Computed values

Cd3Be2S3Te2 (space group I-4m2) / PET-OMAD-S (machine-learned potential) / lowest optical phonon at the zone centre (negative if imaginary) 39.73 cm⁻¹
ordered Zr2Te2.5S0.5 (space group C2/m, #12), (010) plane strained biaxially by -3% / r2SCAN meta-GGA / longest distance from S to its first shell of neighbours 2.585 Å / strain normal to the (010) plane 1.761 %
Cs3Nb2S11 (space group C2/c, #15) / GGA-PBEsol / shear modulus (Hill average) 5.37 GPa / Young's modulus (Hill average) 13.79 GPa / Poisson's ratio (Hill average) 0.285 / longitudinal speed of sound in a polycrystal 2.330 km/s / transverse speed of sound in a polycrystal 1.278 km/s
YGe3 (space group Cmcm, #63) / HSE06 hybrid DFT / volume 21 Å³/atom
RaSiCl6 (space group R-3, #148) / PET-MAD-S 1.6 (machine-learned potential) / bulk modulus 21 GPa
SnGeSi4N8 (space group Pm, #6), [100] axis strained uniaxially by +0.5% / GFN1-xTB (tight binding) / hole mass (harmonic mean over directions) 2.400 m_e / energy relative to the unstrained cell 0.172 meV/atom / uniaxial stress, positive in tension 0.916 GPa
W2RuCo3 (space group R-3m, #166), cell parameters taken from Nb2RuCo3 / PBEsol+DMFT / calculated band gap 0.0 eV
ordered Sn0.1Ge0.1Si0.8 (space group Imm2, #44) / GFN1-xTB (tight binding) / bulk modulus 81 GPa
Pb3SnTe4 (space group C2/m, #12), (001) plane strained biaxially by -1% / MS2 / hole mass (harmonic mean over directions) 0.087 m_e
Ti2V2C3 (space group R3m, #160) / r2SCAN meta-GGA / density of states within about 0.2 eV of the Fermi level 0.432 states/eV per atom
Na3TaF8 (space group C2/c, #15), (100) plane strained biaxially by +1% / B1WC / calculated smallest direct gap 6.826 eV
Ba4CoCuSi6 (space group Fmm2, #42) / HSE06 hybrid DFT / calculated band gap 0.0 eV
Sr2Ag2CoO2Se2 (space group I4/mmm, #139) / r2SCAN meta-GGA / density of states within about 0.2 eV of the Fermi level 0.073 states/eV per atom / spin polarisation near the Fermi level -36.93 % / shear modulus (Hill average) 38.88 GPa / Young's modulus (Hill average) 99.30 GPa / elastic constant C11 143.0 GPa / elastic constant C12 70.76 GPa
MgAu2Ga (space group P6_3/mmc, #194), (11-20) plane strained biaxially by +1% / r2SCAN meta-GGA / density of states within about 0.2 eV of the Fermi level 0.206 states/eV per atom / energy relative to the unstrained cell 1.493 meV/atom / mean in-plane stress, positive in tension 1.411 GPa
MoOBrCl3 (space group P1, #1) / r2SCAN+rVV10 / lattice constant a 6.253 Å / lattice constant b 6.357 Å / lattice constant c 7.948 Å / density 3.486 g/cm³ / mean distance to the nearest neighbour 2.123 Å
B20 CrGe (space group P2_13, #198), at 6 GPa / HSE06 hybrid DFT / magnetic moment 1.0 μB/atom
AlGa3S4Br4 (space group Cm, #8), cell parameters taken from AlGa3S4I4 / r2SCAN meta-GGA / electron effective mass 0.48 m_e
KB2BiO6 (space group R-3, #148) / optB88-vdW (remark: doubtful) / hole mass (harmonic mean over directions) 3.824 m_e
NaLaNiCuAs2 (space group P-6m2, #187), (0001) plane strained biaxially by +1.6% / r2SCAN meta-GGA / strain normal to the (0001) plane -1.366 %
fluorite-type TiH2, [110] axis strained uniaxially by +2% / DFT-LDA (remark: doubtful) / mean Fermi velocity 2.310 10⁵ m/s
Be2Si2SbAs3 (space group C2, #5) / SevenNet-l3i5 (machine-learned potential) (remark: without LO-TO splitting) / highest zone-center phonon 504 cm-1
Nb3C2 (space group Cmcm, #63) / optPBE-vdW (remark: doubtful: it includes the strain energy of another functional's geometry) / formation energy -0.5 eV/atom
NiRuF6 (space group P312, #149), [1-100] axis strained uniaxially by -1% / GGA-PBEsol / density of states within about 0.2 eV of the Fermi level 0.606 states/eV per atom / spin polarisation near the Fermi level -99.88 % / largest spin moment on one atom 1.689 μB / energy relative to the unstrained cell -0.008 meV/atom / uniaxial stress, positive in tension -0.868 GPa
zinc-blende BeSe, (111) plane strained biaxially by -3% / DFT-LDA / calculated smallest direct gap 4.120 eV [observed: unstrained BeSe (zincblende, F-43m): smallest direct gap 5.5 eV (direct gap at zone centre)]
PF3 (space group Ama2), -0.75% biaxial strain in the (100) plane / r2SCAN+D3(BJ) / electron effective mass 2.01 m_e
Ag2CdGeSe2Te2 (space group P1) / GGA-PBEsol / density 5.883 g/cm³ / mean distance to the nearest neighbour 2.548 Å / lattice constant a 7.438 Å / lattice constant b 7.543 Å / lattice constant c 8.663 Å / mean distance from the Cd site to its 3 nearest neighbours 2.705 Å
BaYLiTe3 (space group P2_1/m, #11), cell parameters taken from BaYLiSe3 / DFT-LDA (remark: doubtful: the gap is so narrow that the bands may be inverted) / hole mass (harmonic mean over directions) 0.440 m_e
CrMoIr2 (space group P2/m), on the lattice of CrFeIr2 / GGA-PBEsol / calculated band gap 0.0 eV
Ag2InGaO4 (space group P312, #149) / mBJ (remark: doubtful) / hole mass (harmonic mean over directions) 1.354 m_e
Ba2CaS3 (space group P-3m1, #164) / r2SCAN meta-GGA / elastic constant C33 83.07 GPa / elastic constant C44 37.19 GPa / Poisson's ratio (Hill average) 0.254 / longitudinal speed of sound in a polycrystal 4.763 km/s / transverse speed of sound in a polycrystal 2.735 km/s / elastic Debye temperature 292.4 K
MoPt2 (space group Immm, #71), at 12 GPa / PBEsol+DMFT / largest lasting moment of a d shell in the paramagnet 0.097 μB / largest instantaneous moment of a d shell 1.772 μB / mass enhancement of the quasiparticles 1.073
RhPt3 (space group Pm-3m, #221), (001) plane strained biaxially by -1.2% / r2SCAN meta-GGA / density 19.35 g/cm³ / mean distance to the nearest neighbour 2.729 Å / shortest distance from Pt to its first shell of neighbours 2.729 Å / longest distance from Pt to its first shell of neighbours 2.766 Å / strain normal to the (001) plane 1.500 %